[HSEsol] potassium copper scandium sulfide KCuSc2S4 (space group Cmcm): magnetization M = 0.00 μ_B/atom
[r2SCAN meta-GGA] barium strontium oxide Ba3Sr4O7 (space group Immm): magnetization M = 0.00 μ_B/atom
[r2SCAN meta-GGA] magnesium cobalt aluminum selenide MgCo2AlSe4 (space group I-4): magnetization M = 0.00 μ_B/atom
[r2SCAN meta-GGA] Fe-Co-Al compound FeCoAl5 (space group Cm): magnetization M = 0.00 μ_B/atom
[DFT (PBE)] bismuth vanadate (BiVO4) (space group P2/c): magnetization M = 0.00 μ_B/atom
[r²SCAN+U] cesium cobalt oxide Cs2CoO3 (space group Cmcm): magnetization M = 0.00 μ_B/atom
[r²SCAN+D4] H2SCl2O4 (space group Cm): magnetization M = 0.00 μ_B/atom
[r2SCAN meta-GGA] titanium iron rhodium antimonide Ti2FeRhSb2 (space group R3m): magnetization M = 0.00 μ_B/atom
[DFT (PBE)] LaCrO3 (space group R-3): magnetization M = 0.00 μ_B/atom
[r2SCAN meta-GGA] K2CS3 (space group C2/c): magnetization M = 0.00 μ_B/atom
[DFT (PBE)] Co2FeSi (space group Fm-3m): magnetization M = 1.37 μ_B/atom [experiment: saturation moment per atom = 1.5 μB (L2_1 Heusler)]
[r2SCAN meta-GGA] boron oxyfluoride (BOF) (space group Pmn21): magnetization M = 0.00 μ_B/atom
[r²SCAN+rVV10] 2H-MoTe2 (space group P63/mmc): magnetization M = 0.00 μ_B/atom
[r2SCAN meta-GGA] Cs-Au-Hg compound CsAuHg (space group I-42m): magnetization M = 0.00 μ_B/atom
[DFT (PBE)] Zr5SnBi2 (space group C2/c): magnetization M = 0.00 μ_B/atom
[DFT (PBE)] calcium neptunate (CaNpO4) (space group R-3m): magnetization M = 0.17 μ_B/atom
[r²SCAN+rVV10] silver actinium oxide AgAc2O4 (space group I4/mmm): magnetization M = 0.00 μ_B/atom
[r2SCAN meta-GGA] Cs2InSbBr6 (space group Fm-3m): magnetization M = 0.00 μ_B/atom
[r²SCANh] zinc thioaluminate (ZnAl2S4) (space group Pc): magnetization M = 0.00 μ_B/atom
[r2SCAN meta-GGA] scandium magnesium carbide Sc2MgC (space group P-3m1): magnetization M = 0.00 μ_B/atom
[r²SCANh] Rb4BiO3I (space group P3m1): magnetization M = 0.00 μ_B/atom
[DFT (PBE)] GdScCu4 (space group Pmma): magnetization M = 0.00 μ_B/atom
[r²SCAN+D4] C3H4O2Se (space group P21): magnetization M = 0.00 μ_B/atom
[DFT (PBE)] scandium cobalt silicide Sc2CoSi2 (space group C2/m): magnetization M = 0.00 μ_B/atom
[DFT (PBE)] Eu-Ir-Cu compound EuIrCu (space group Imma): magnetization M = 2.23 μ_B/atom
[r²SCAN+U] Rb2InCrCl6 (space group P21/c): magnetization M = 0.00 μ_B/atom
[r²SCAN+rVV10] Tl2PdI2Br4 (space group I4/mmm): magnetization M = 0.00 μ_B/atom
[r2SCAN meta-GGA] cesium palladium telluride Cs2PdTe2 (space group Immm): magnetization M = 0.00 μ_B/atom
[r2SCAN meta-GGA] Zr-Cu-Sn compound Zr5CuSn3 (space group P63/mcm): magnetization M = 0.00 μ_B/atom
[r2SCAN meta-GGA] cupric oxide (CuO) (space group C2/c): magnetization M = 0.00 μ_B/atom
[r²SCAN+rVV10] Rb4OBr2 (space group I4/mmm): magnetization M = 0.00 μ_B/atom
[r²SCAN+rVV10] barium bismuth oxide BaBi2O4 (space group I4/mmm): magnetization M = 0.00 μ_B/atom